Computed values

Crystal & Symmetry & Case & Theory & Remark & Surface energy [J/m2] & observed \\
\hline
NiAs-type chromium monotelluride (10-10) & P63/mmc, no. 194 & film 7.0 angstroms in thickness & PBEsol & - & 0.57 & - \\
ordered MgS0.6Se0.4 (11-20) & R3m, no. 160 & film 8.2 angstroms in thickness & PBE & - & 0.48 & - \\
trititanium aluminide (Ti3Al) & P63/mmc, no. 194 & (0001) slab, film 4.6 angstroms in thickness & PBE & doubtful: it includes the strain energy of another functional's geometry & 1.94 & - \\
Na2CdSi & F-43m & (110) surface, 12.3 Å film & MACE-MPA-0 (machine-learned potential) & - & 0.31 & - \\
Au2CuSn & P4mm & (110) surface, 10.1 Å film & PBE & doubtful: it includes the strain energy of another functional's geometry & 0.62 & - \\
TaNbN & P3m1 & (11-20) surface, 4.6 Å film & PET-OMAD-S (machine-learned potential) & - & 2.78 & - \\
cuprostibite (dicopper antimonide) & - & (100) slab, film 9.9 angstroms in thickness & PBEsol & - & 0.97 & - \\
CsPbBr3 & I4/mcm & (100) surface, 16.2 Å film & PET-OMAD-S (machine-learned potential) & - & 0.12 & - \\
MgZnPI (11-20) & P3m1, no. 156 & film 4.3 angstroms in thickness & PBEsol & - & 0.31 & - \\
Mg2ZnO3 (100) & C2/m, no. 12 & film 6.4 angstroms in thickness & PBE & - & 0.75 & - \\
C40 CrSi2 & P6222 & (0001) surface, 8.5 Å film & PBEsol & doubtful: it includes the strain energy of another functional's geometry & 2.17 & - \\
W3Ge2Si4 (001) & C2/m, no. 12 & film 4.5 angstroms in thickness & PBE & doubtful: it includes the strain energy of another functional's geometry & 1.92 & - \\
ordered SnS0.5Se0.5 (100) & Pmn21, no. 31 & film 6.2 angstroms in thickness & r2SCAN & doubtful: it includes the strain energy of another functional's geometry & 0.41 & - \\
L12 MnPt3 (111) & - & film 8.9 angstroms in thickness & revPBE & doubtful: it includes the strain energy of another functional's geometry & 1.40 & - \\
NiAs-type titanium(II) sulfide (10-10) & - & film 13.8 angstroms in thickness & PBE & doubtful: it includes the strain energy of another functional's geometry & 1.09 & - \\
galena (lead sulphide) & - & (001) slab, film 14.8 angstroms in thickness & LDA & doubtful: it includes the strain energy of another functional's geometry & 0.34 & - \\
CoAg (11-20) & R-3m, no. 166 & film 4.1 angstroms in thickness & WC & doubtful: it includes the strain energy of another functional's geometry & 1.75 & - \\
Ni4InSb (11-20) & P-6m2, no. 187 & film 4.2 angstroms in thickness & PET-OMat-S (machine-learned potential) & - & 0.93 & - \\
Pt2Al3 (10-10) & P-3m1, no. 164 & film 3.6 angstroms in thickness & PET-MAD-S 1.6 (machine-learned potential) & - & 2.06 & - \\
PNbS4 (100) & I-4, no. 82 & film 8.4 angstroms in thickness & SevenNet-l3i5 (machine-learned potential) & doubtful: the cells may differ in a second way, such as a distortion that only some of them made, so their differences needn't come from the stated change & 0.37 & - \\
Ti2InC MAX phase (11-20) & - & film 6.2 angstroms in thickness & PBE & - & 2.14 & - \\
Hf4PdCd (100) & C2/m, no. 12 & film 11.8 angstroms in thickness & r2SCAN & doubtful: it includes the strain energy of another functional's geometry & 2.88 & - \\
Co & Fm-3m & (111) surface, 18.0 Å film & EAM (force field) & - & 2.33 & Co (Fm-3m): mean surface energy 1.95 J/m² (solid at melting point) \\
B31 nickel monosilicide (001) & - & film 8.3 angstroms in thickness & LDA & doubtful: it includes the strain energy of another functional's geometry & 2.25 & - \\
PdPTe & Cm & (010) surface, 9.1 Å film & PBEsol & doubtful: it includes the strain energy of another functional's geometry & 0.78 & - \\
Ga2AlAsSb2 (010) & Imm2, no. 44 & film 8.6 angstroms in thickness & PBE+D3(BJ) & doubtful: it includes the strain energy of another functional's geometry & 0.72 & - \\
KFe2As2 & I4/mmm & (101) surface, 7.1 Å film & PET-OMat-S (machine-learned potential) & - & 0.80 & - \\
B1 magnesia (110) & - & film 7.5 angstroms in thickness & PBE+D3(BJ) & doubtful: it includes the strain energy of another functional's geometry & 2.66 & MgO (Fm-3m): mean surface energy 1 J/m² (298 K, in vacuum) \\
W & Im-3m & (111) surface, 4.6 Å film & PBE & - & 3.50 & W (Im-3m): mean surface energy 2.8 J/m² (solid-vapor surface) \\
indium(I) chloride (InCl) & Cmcm, no. 63 & (100) slab, film 4.3 angstroms in thickness & LDA & doubtful: it includes the strain energy of another functional's geometry & 0.28 & - \\
Zr2CN (110) & P4/mmm, no. 123 & film 11.6 angstroms in thickness & PET-OMAD-S (machine-learned potential) & - & 1.58 & - \\
ordered Mg0.5Cd0.5S (11-20) & R3m, no. 160 & film 4.1 angstroms in thickness & vdW-DF & doubtful: it includes the strain energy of another functional's geometry & 0.53 & - \\